- MoCl5 adsorbed on bare bixbyite Y2O3(111), coverage 0.52 per nm², intact: r2SCAN+rVV10 (remark: at best metastable, as a reacted form is lower in r2SCAN+rVV10) closest bonding distance of adsorbate Cl to surface Y 2.86 angstrom, closest bonding distance of adsorbate Mo to surface O 1.80 angstrom, largest Δd(Mo-Cl) on adsorption 0.348 angstrom